PET-OMat-S+D3(BJ) (machine-learned potential) gives the hafnium zirconium tin sulfide HfZrSnS₆ in P3m1 a formation energy of -1.3 eV atom⁻¹.
DFT-PBE predicts that the lanthanum nickel zinc silicide LaNiZnSi in Cmmm has a formation energy of -0.6 eV atom⁻¹.
PBE+D3(BJ) gives Mo2Se3Te in P3m1 (-2% biaxial strain in the (0001) plane) an average volume per atom of 20 Å^3/atom.
MACE-MPA-0 (machine-learned potential) gives Cd2PI in R-3m (remark: without LO-TO splitting) an ω_max(Γ) of 174 cm-1.